formula, space group, method, result
Eu-Ir-Ga compound EuIrGa₂, Cmcm, r2SCAN, density of states at the Fermi level with spin-orbit coupling 0.90 per eV per atom
mikasaite (iron(III) sulfate), -, r2SCAN+U, C15 0.8 GPa
MnSr₂SbO₆, I4/m, r2SCAN+U, pressure derivative of the band gap -25.1 meV/GPa; calculated band gap volume deformation potential 3.72 eV; calculated logarithmic volume derivative of the minimum direct bandgap 2.93 eV; log-log slope of magnetic moment versus volume 0.18; bulk modulus 148 GPa
Ca-Pt-Ga compound Ca₂PtGa₇, P-4m2, r2SCAN, "ħω_p (intraband, unscreened) 5.04 eV; smallest principal Drude plasma energy ħω_p 3.09 eV; lowest bulk plasmon energy 13.74 eV; quasi-static Q_LSPR (−ε_1/ε_2) at 633 nm 0.01; solar absorptivity of the opaque material 38 %; luminous transmittance of a 10 nm thick film 15 %"
BiSrBSe₄, C2/m, HSE06, calculated E_g^dir 1.93 eV; calculated electronic band gap E_g with SOC included 1.45 eV; calculated min. direct gap (incl. SOC) 1.71 eV
ordered Cs₀.₅K₁.₅CuP, Pm, r2SCAN+rVV10, electron mass parallel to the b-axis 0.24 m₀; electron mass 14° off the a-axis 0.63 m₀; electron effective mass at 14° from c* 0.77 m₀
CaRh2Ga9, P6/mmm, r2SCAN, "abs. cross section per particle volume (small sphere in water, 400–700 nm) 9.6 μm²/μm³; abs. cross section per particle volume (small sphere in water, 700–1350 nm) 2.5 μm²/μm³"
ordered ZrW₀.₅Mo₁.₅, R-3m, r2SCAN, ΔH_f -0.13 eV per atom
Y₂ZrIr₄Ge₃ (yttrium zirconium iridium germanide), P-4m2, r2SCAN, "abs. cross section per particle volume (small sphere in water, 400–700 nm) 11 μm²/μm³; abs. cross section per particle volume (small sphere in water, 700–1350 nm) 6.2 μm²/μm³"
K5NpS6, C2/m, r2SCAN+rVV10, splitting of the top two valence bands 0.02 eV
UTl₂Cl₄F₂, C2/m, r2SCAN+rVV10, cell volume per atom 25.3 A^3/atom
KLi6RhO6, R-3m, r2SCAN, "plasma frequency 0.92 eV; Fermi velocity v_F (rms) 1.34 ×10⁵ m/s; product of electrical resistivity ρ and carrier mean free path λ 78.6 ×10⁻¹⁶ Ω m²; minimum plasma frequency 0.75 eV; ω_p,max 0.99 eV; figure of merit ρλ along the optimal transport axis 67.8 ×10⁻¹⁶ Ω m²"
CuPd₂F₆ (copper palladium fluoride), P4₂/mnm, r2SCAN, pressure derivative of the band gap -8.0 meV/GPa; calculated band gap volume deformation potential 0.88 eV; calculated logarithmic volume derivative of the minimum direct bandgap 0.55 eV; log-log slope of magnetic moment versus volume 0.12; bulk modulus 111 GPa
Ca₃Be₆B₅O₁₆F, P6₃/m, r2SCAN, distance to the convex hull 0.0 meV/atom; cohesive energy (E_coh) 6.45 eV per atom; mass per unit volume 3.10 g/cm^3
Sc6PSe3S2, C2/m, r2SCAN, imaginary part of the dielectric constant due to interband transitions at 0.5 eV 43; imaginary part of the dielectric constant due to interband transitions at 0.75 eV 17; imaginary part of the dielectric constant due to interband transitions at 1 eV 8.0; imaginary part of the dielectric constant due to interband transitions at 1.25 eV 17; imaginary part of the dielectric constant due to interband transitions at 1.5 eV 12; imaginary part of the dielectric constant due to interband transitions at 2 eV 4.7
magnesium imide, P6/m, r2SCAN, m*_DOS (electrons) 0.40 m₀; conduction band effective density of states N_c at 300 K 6.3e+18 per cm³; energy offset of the second conduction band from the first 1.41 eV; effective mass of a hole (m*_h) 2.6 m₀; valence-band density-of-states effective mass 5.9 m₀; effective density of states in the valence band at 300 K 3.6e+20 per cm³
C₂₄H₁₆N₂, Cm, r2SCAN+rVV10, nitrogen electric field gradient (V_zz) -9.70 ×10²¹ V/m²; EFG asymmetry parameter η at the N site 0.24; absolute value of eQV_zz/h at the nitrogen nucleus 4.79 MHz; highest zero-field quadrupole resonance frequency of the N nuclei 3.88 MHz
Nb₃WP₆O₂₄, R3, r2SCAN+U, C15 -3.0 GPa
Na₃AgH₄ (sodium silver hydride), Pmn2₁, r2SCAN, shortest Ag–H distance 1.83 Å; shortest Na–H distance 2.17 Å
SrLaCoFeO6, Cm, r2SCAN+U, average atomic basin volume of strontium from Bader analysis 14.8 Å3; average atomic basin volume of lanthanum from Bader analysis 17.2 Å3; average atomic basin volume of cobalt from Bader analysis 6.8 Å3; average atomic basin volume of iron from Bader analysis 6.9 Å3; average atomic basin volume of oxygen from Bader analysis 11.4 Å3
PbTeF₆, P2₁/c, r2SCAN, effective mass of holes at 4° to the ab-plane normal 1.9 m₀; m_h* along b 2.2 m₀; hole effective mass at 4 degrees from the crystallographic a direction 4.5 m₀
Ba₂PdUO₆ (barium palladium uranium oxide), C2/m, HSE06, calculated E_g^dir 2.81 eV; calculated electronic band gap E_g with SOC included 2.73 eV; calculated min. direct gap (incl. SOC) 2.73 eV
ordered Hf₀.₅Zr₀.₅Ni₅, Pmmm, r2SCAN, mean net atomic charge of Hf from Bader analysis 1.81 e; mean net atomic charge of Zr from Bader analysis 1.77 e; mean net atomic charge of Ni from Bader analysis -0.36 e
U-Ru-Sn compound URuSn, P-62m, r2SCAN, magnetic moment 0.00 μ_B/atom
C₈H₈N₂O₃, P-1, r2SCAN+rVV10, nitrogen 2p occupation number per atom 3.6; occupied N 2p band center relative to the valence band maximum -6.28 eV
YPt₅Si (yttrium platinum silicide), P4/mmm, r2SCAN, shortest Pt–Si distance 2.47 Å; shortest Y–Pt distance 2.83 Å
strontium orthogermanate, I4/mmm, r2SCAN, calculated E_g^dir 3.96 eV
V₂Mn₂CsO₇Cl, Pma2, r2SCAN+U, average atomic basin volume of cesium from Bader analysis 38.0 Å3; average atomic basin volume of manganese from Bader analysis 10.6 Å3; average atomic basin volume of vanadium from Bader analysis 7.7 Å3; average atomic basin volume of oxygen from Bader analysis 16.8 Å3; average atomic basin volume of chlorine from Bader analysis 27.4 Å3
SrNi₄P₂ (strontium nickel phosphide), Cmmm, r2SCAN, bulk resistivity times mean free path along the axis where the product is largest 18.2 ×10⁻¹⁶ Ω m²
Na₃Tm₂BiTe₆ (sodium thulium bismuth telluride), C2/m, r2SCAN+rVV10 shifted to the HSE06 gap, refractive index along c* at a wavelength of 589 nm 3.02; refractive index along the b axis at 589 nm 3.36; refractive index at 589 nm for light polarized along a 3.37
K₂PbCrCl₆ (potassium lead chromium chloride), P-1, r2SCAN+U+rVV10, calculated band gap 1.32 eV
Y-Pt-Al compound Y₃Pt₃Al₈, C2/m, r2SCAN, cell volume per atom 18.2 A^3/atom